Compound; Space group; System; Functional; Remark; Result
Mg2HgS3; Fdd2; Mg on Hg's site; HSE06 hybrid DFT; -; "(+2/0) thermodynamic transition level above the valence band edge 0.13 eV; (+2/0) thermodynamic transition level below the conduction band edge 2.62 eV"
monoclinic ZrO2; P21/c; Cl on O's site next to a vacancy of O; r2SCAN meta-GGA; -; "(+3/+2) thermodynamic transition level above the valence band edge 3.01 eV; (+2/+1) thermodynamic transition level above the valence band edge 3.37 eV; (+1/0) thermodynamic transition level above the valence band edge 3.93 eV; (0/−1) thermodynamic transition level above the valence band edge 4.18 eV; (−1/−2) thermodynamic transition level above the valence band edge 4.30 eV"
hexagonal digallium trisulfide; -; Vac_Ga, position 6a, x/a = 0.01, y/b = 0.33, z/c = 0; r2SCAN with HSE06 band edges; further charges may be stable; "(+2/+1) thermodynamic transition level above the valence band edge 0.59 eV; (+2/+1) thermodynamic transition level below the conduction band edge 2.33 eV; (+1/−1) thermodynamic transition level above the valence band edge 0.72 eV; (+1/−1) thermodynamic transition level below the conduction band edge 2.20 eV; (−1/−2) thermodynamic transition level above the valence band edge 1.78 eV; (−1/−2) thermodynamic transition level below the conduction band edge 1.15 eV"